Calculated properties

| Formula | Space group | Method | Result |
|---|---|---|---|
| orthorhombic potassium manganese trifluoride | Pnma | r2SCAN+U | nearest neighbours (Mn–F) 2.11 Å; nearest neighbours (K–F) 2.72 Å |
| cubic BaTiO3 | Pm-3m | r2SCAN | nearest neighbours (Ti–O) 2.00 Å; nearest neighbours (Ba–O) 2.82 Å |
| RbFeF4 | Pbcm | r2SCAN+U | nearest neighbours (Fe–F) 1.87 Å; nearest neighbours (Rb–F) 2.79 Å |
| rhombohedral YBiFe2O6 | R3 | r2SCAN+U | nearest neighbours (Fe–O) 1.95 Å; nearest neighbours (Y–O) 2.28 Å; nearest neighbours (Bi–O) 2.35 Å |
| orthorhombic SrAg6O4 | Pnna | r2SCAN | nearest neighbours (Ag–O) 2.07 Å; nearest neighbours (Sr–O) 2.45 Å |
| triclinic CoNi4Ir | P-1 | r2SCAN | nearest neighbours (Co–Ni) 2.48 Å; nearest neighbours (Ni–Ni) 2.48 Å; nearest neighbours (Ni–Ir) 2.51 Å |
| tetragonal CrTaNbO6 | P42nm | r2SCAN+U | nearest neighbours (Cr–O) 1.97 Å; nearest neighbours (Ta–O) 1.97 Å; nearest neighbours (Nb–O) 2.01 Å |
| NaLiIn2Te4 | I-4 | r2SCAN+rVV10 | nearest neighbours (In–Te) 2.79 Å; nearest neighbours (Li–Te) 2.80 Å; nearest neighbours (Na–Te) 3.00 Å |
| tetragonal Ca2Mg | I4/mmm | r2SCAN | nearest neighbours (Ca–Mg) 3.44 Å |
| monoclinic Sc2Mo4Cu3C3 | C2/c | r2SCAN | nearest neighbours (Mo–C) 2.04 Å; nearest neighbours (Sc–C) 2.34 Å; nearest neighbours (Cu–Cu) 2.64 Å |
| ThSi2-type barium digermanide | I41/amd | r2SCAN | nearest neighbours (Ge–Ge) 2.44 Å; nearest neighbours (Ba–Ge) 3.43 Å |
| triclinic Na3PaHf2Te6 | P-1 | r2SCAN+rVV10 | nearest neighbours (Hf–Te) 2.87 Å; nearest neighbours (Pa–Te) 3.08 Å; nearest neighbours (Na–Te) 3.09 Å |
| monoclinic LiNi2P3O10 | P21/m | r2SCAN+U | nearest neighbours (P–O) 1.50 Å; nearest neighbours (Li–O) 1.99 Å; nearest neighbours (Ni–O) 2.05 Å |
| cubic FeIrP | F-43m | r2SCAN | nearest neighbours (Fe–P) 2.35 Å; nearest neighbours (Ir–P) 2.35 Å |
| monoclinic Cs3CoCl7 | P21/c | r2SCAN+U+rVV10 | nearest neighbours (Co–Cl) 2.26 Å; nearest neighbours (Cs–Cl) 3.45 Å |
| SrSn3Se4 | Pm | r2SCAN+rVV10 | nearest neighbours (Sn–Se) 2.67 Å; nearest neighbours (Sr–Se) 3.09 Å |